Relaxed structures from a DFT study of Ti2AlN (P63/mmc); MAX-phase structure, in shear on (0001) along [2-1-10]

They can include metastable forms, forms that only their symmetry keeps from distorting, and reference structures, such as a clean host or a free molecule. Many lattices were held, and may come from another functional.

The crystal (Ti2AlN), relaxed in r2SCAN with its shear strain held at 1.4% and its other strains free:
{"group": "C2/c", "cell": {"a": 2.976, "b": 5.155, "c": 13.622, "beta": 90.8}, "sites": [["Al", "4e", 0, 0.3336, 0.75], ["N", "4a", 0, 0, 0], ["Ti", "8f", 0.0021, 0.3333, 0.0856]]}

The crystal (Ti2AlN), relaxed in r2SCAN with its shear strain held at 3.5% and its other strains free:
{"group": "C2/c", "cell": {"a": 2.975, "b": 5.155, "c": 13.644, "beta": 92.0}, "sites": [["Al", "4e", 0, 0.335, 0.75], ["N", "4a", 0, 0, 0], ["Ti", "8f", 0.0053, 0.3333, 0.0855]]}

The crystal (Ti2AlN), relaxed in r2SCAN with its shear strain held at 7% and its other strains free:
{"group": "C2/c", "cell": {"a": 2.97, "b": 5.157, "c": 13.726, "beta": 93.98}, "sites": [["Al", "4e", 0, 0.3399, 0.25], ["N", "4a", 0, 0, 0], ["Ti", "8f", 0.0115, 0.333, 0.5853]]}

The crystal (Ti2AlN), relaxed in r2SCAN with its shear strain held at 10.5% and its other strains free:
{"group": "C2/c", "cell": {"a": 2.964, "b": 5.16, "c": 13.849, "beta": 95.93}, "sites": [["Al", "4e", 0, 0.348, 0.75], ["N", "4a", 0, 0, 0], ["Ti", "8f", 0.0194, 0.3327, 0.0849]]}

The crystal (Ti2AlN), relaxed in r2SCAN with its shear strain held at 14% and its other strains free:
{"group": "C2/c", "cell": {"a": 2.957, "b": 5.163, "c": 13.914, "beta": 94.33}, "sites": [["Al", "4e", 0, 0.3908, 0.75], ["N", "4d", 0.25, 0.25, 0.5], ["Ti", "8f", 0.1954, 0.0826, 0.9156]]}

The crystal (Ti2AlN), relaxed in r2SCAN with its shear strain held at 17.5% and its other strains free:
{"group": "C2/c", "cell": {"a": 2.948, "b": 5.17, "c": 13.985, "beta": 92.32}, "sites": [["Al", "4e", 0, 0.3756, 0.75], ["N", "4d", 0.25, 0.25, 0.5], ["Ti", "8f", 0.2105, 0.0831, 0.9162]]}

The crystal (Ti2AlN), relaxed in r2SCAN with its shear strain held at 21% and its other strains free:
{"group": "C2/c", "cell": {"a": 2.943, "b": 5.179, "c": 14.05, "beta": 90.34}, "sites": [["Al", "4e", 0, 0.149, 0.25], ["N", "4c", 0.25, 0.25, 0], ["Ti", "8f", 0.2376, 0.4152, 0.4171]]}

The crystal (Ti2AlN), relaxed in r2SCAN with its shear strain held at 12.25% and its other strains free:
{"group": "C2/c", "cell": {"a": 2.96, "b": 5.161, "c": 13.883, "beta": 95.34}, "sites": [["Al", "4e", 0, 0.3966, 0.75], ["N", "4d", 0.25, 0.25, 0.5], ["Ti", "8f", 0.1896, 0.0827, 0.9153]]}

The crystal (Ti2AlN), relaxed in r2SCAN with its shear strain held at 15.4% and its other strains free:
{"group": "C2/c", "cell": {"a": 2.953, "b": 5.166, "c": 13.942, "beta": 93.52}, "sites": [["Al", "4e", 0, 0.1149, 0.75], ["N", "4d", 0.25, 0.25, 0.5], ["Ti", "8f", 0.2011, 0.4171, 0.9158]]}

The crystal (Ti2AlN), relaxed in PBEsol with its shear strain held at 1.4% and its other strains free:
{"group": "C2/c", "cell": {"a": 2.964, "b": 5.134, "c": 13.546, "beta": 90.8}, "sites": [["Al", "4e", 0, 0.3336, 0.25], ["N", "4a", 0, 0, 0], ["Ti", "8f", 0.0023, 0.3333, 0.5849]]}

The crystal (Ti2AlN), relaxed in PBEsol with its shear strain held at 3.5% and its other strains free:
{"group": "C2/c", "cell": {"a": 2.963, "b": 5.135, "c": 13.569, "beta": 92.0}, "sites": [["Al", "4e", 0, 0.3351, 0.75], ["N", "4a", 0, 0, 0], ["Ti", "8f", 0.0058, 0.3332, 0.0849]]}

The crystal (Ti2AlN), relaxed in PBEsol with its shear strain held at 7% and its other strains free:
{"group": "C2/c", "cell": {"a": 2.958, "b": 5.136, "c": 13.651, "beta": 93.98}, "sites": [["Al", "4e", 0, 0.3403, 0.25], ["N", "4a", 0, 0, 0], ["Ti", "8f", 0.0125, 0.333, 0.5846]]}

The crystal (Ti2AlN), relaxed in PBEsol with its shear strain held at 10.5% and its other strains free:
{"group": "C2/c", "cell": {"a": 2.951, "b": 5.139, "c": 13.776, "beta": 95.92}, "sites": [["Al", "4e", 0, 0.349, 0.25], ["N", "4a", 0, 0, 0], ["Ti", "8f", 0.0211, 0.3327, 0.5842]]}

The crystal (Ti2AlN), relaxed in PBEsol with its shear strain held at 14% and its other strains free:
{"group": "C2/c", "cell": {"a": 2.943, "b": 5.143, "c": 13.842, "beta": 94.34}, "sites": [["Al", "4e", 0, 0.3889, 0.75], ["N", "4d", 0.25, 0.25, 0.5], ["Ti", "8f", 0.1982, 0.0826, 0.9163]]}

The crystal (Ti2AlN), relaxed in PBEsol with its shear strain held at 17.5% and its other strains free:
{"group": "C2/c", "cell": {"a": 2.934, "b": 5.15, "c": 13.916, "beta": 92.32}, "sites": [["Al", "4e", 0, 0.3731, 0.25], ["N", "4c", 0.25, 0.25, 0], ["Ti", "8f", 0.2138, 0.0829, 0.4169]]}

The crystal (Ti2AlN), relaxed in PBEsol with its shear strain held at 12.25% and its other strains free:
{"group": "C2/c", "cell": {"a": 2.947, "b": 5.141, "c": 13.81, "beta": 95.35}, "sites": [["Al", "4e", 0, 0.3953, 0.25], ["N", "4c", 0.25, 0.25, 0], ["Ti", "8f", 0.1922, 0.0826, 0.416]]}

The crystal (Ti2AlN), relaxed in PBEsol with its shear strain held at 16.63% and its other strains free:
{"group": "C2/c", "cell": {"a": 2.937, "b": 5.147, "c": 13.901, "beta": 92.82}, "sites": [["Al", "4e", 0, 0.3776, 0.25], ["N", "4c", 0.25, 0.25, 0], ["Ti", "8f", 0.2096, 0.0828, 0.4168]]}

The crystal (Ti2AlN), relaxed in PBEsol with its shear strain held at 15.75% and its other strains free:
{"group": "C2/c", "cell": {"a": 2.938, "b": 5.146, "c": 13.878, "beta": 93.33}, "sites": [["Al", "4e", 0, 0.3814, 0.75], ["N", "4d", 0.25, 0.25, 0.5], ["Ti", "8f", 0.2055, 0.0827, 0.9166]]}

The crystal (Ti2AlN), relaxed in PBEsol with its shear strain held at 15.08% and its other strains free:
{"group": "C2/c", "cell": {"a": 2.94, "b": 5.145, "c": 13.864, "beta": 93.71}, "sites": [["Al", "4e", 0, 0.3843, 0.75], ["N", "4d", 0.25, 0.25, 0.5], ["Ti", "8f", 0.2028, 0.0827, 0.9165]]}

The crystal (Ti2AlN), relaxed in RPBE with its shear strain held at 1.4% and its other strains free:
{"group": "C2/c", "cell": {"a": 3.012, "b": 5.217, "c": 13.74, "beta": 90.8}, "sites": [["Al", "4e", 0, 0.3336, 0.75], ["N", "4a", 0, 0, 0], ["Ti", "8f", 0.0019, 0.3333, 0.0852]]}

The crystal (Ti2AlN), relaxed in RPBE with its shear strain held at 3.5% and its other strains free:
{"group": "C2/c", "cell": {"a": 3.011, "b": 5.217, "c": 13.765, "beta": 92.0}, "sites": [["Al", "4e", 0, 0.335, 0.25], ["N", "4a", 0, 0, 0], ["Ti", "8f", 0.0052, 0.3332, 0.5851]]}

The crystal (Ti2AlN), relaxed in RPBE with its shear strain held at 7% and its other strains free:
{"group": "C2/c", "cell": {"a": 3.007, "b": 5.219, "c": 13.846, "beta": 93.98}, "sites": [["Al", "4e", 0, 0.34, 0.75], ["N", "4a", 0, 0, 0], ["Ti", "8f", 0.0114, 0.333, 0.0849]]}

The crystal (Ti2AlN), relaxed in RPBE with its shear strain held at 10.5% and its other strains free:
{"group": "C2/c", "cell": {"a": 3.001, "b": 5.221, "c": 13.972, "beta": 95.92}, "sites": [["Al", "4e", 0, 0.3481, 0.25], ["N", "4a", 0, 0, 0], ["Ti", "8f", 0.0194, 0.3327, 0.5845]]}

The crystal (Ti2AlN), relaxed in RPBE with its shear strain held at 14% and its other strains free:
{"group": "C2/c", "cell": {"a": 2.994, "b": 5.224, "c": 14.041, "beta": 94.37}, "sites": [["Al", "4e", 0, 0.3903, 0.75], ["N", "4d", 0.25, 0.25, 0.5], ["Ti", "8f", 0.1958, 0.0826, 0.916]]}

The crystal (Ti2AlN), relaxed in RPBE with its shear strain held at 17.5% and its other strains free:
{"group": "C2/c", "cell": {"a": 2.986, "b": 5.23, "c": 14.114, "beta": 92.37}, "sites": [["Al", "4e", 0, 0.125, 0.25], ["N", "4c", 0.25, 0.25, 0], ["Ti", "8f", 0.211, 0.4169, 0.4167]]}

The crystal (Ti2AlN), relaxed in RPBE with its shear strain held at 12.25% and its other strains free:
{"group": "C2/c", "cell": {"a": 2.997, "b": 5.223, "c": 14.009, "beta": 95.39}, "sites": [["Al", "4e", 0, 0.3964, 0.75], ["N", "4d", 0.25, 0.25, 0.5], ["Ti", "8f", 0.19, 0.0826, 0.9157]]}

The crystal (Ti2AlN), relaxed in RPBE with its shear strain held at 15.19% and its other strains free:
{"group": "C2/c", "cell": {"a": 2.991, "b": 5.227, "c": 14.066, "beta": 93.69}, "sites": [["Al", "4e", 0, 0.3855, 0.25], ["N", "4c", 0.25, 0.25, 0], ["Ti", "8f", 0.2006, 0.0829, 0.4162]]}
